Calculated properties

crystal	symmetry	case	method	remark	result
4H-SiC	P63mc	interstitial Fe, 4H polytype, charge -1, spin 1/2, about C1 symmetry	PBEsol on HSE06 geometries	-	net spin magnetization summed over all C sites 0.25 electrons; net spin magnetization summed over all Fe sites 0.67 electrons; net spin magnetization summed over all Si sites 0.08 electrons
monoclinic HfO$_{2}$	P2$_{1}$/c, #14	carbon in an interstitial position, charge state -1, total spin 1/2, approximate point group C1	HSE06	this charge is never the stable one	net spin magnetization summed over all C sites 0.60 electrons; net spin magnetization summed over all Hf sites 0.10 electrons; net spin magnetization summed over all O sites 0.30 electrons
zinc-blende SiGe	-	carbon in an interstitial position, ordered alloy, charge state +1, S = 1/2, approximately C_2v symmetry	PBEsol on HSE06 geometries	sensitive to the k-mesh	net spin magnetization summed over all C sites 0.20 electrons; net spin magnetization summed over all Ge sites 0.42 electrons; net spin magnetization summed over all Si sites 0.38 electrons
low quartz (SiO$_{2}$)	-	complex of a carbon substitutional on oxygen and a phosphorus substitutional on silicon, net charge +1, spin quantum number 1, approx. C1 local symmetry	HSE06	-	net spin magnetization summed over all C sites 1.67 electrons; net spin magnetization summed over all O sites 0.24 electrons; net spin magnetization summed over all P sites 0.06 electrons; net spin magnetization summed over all Si sites 0.02 electrons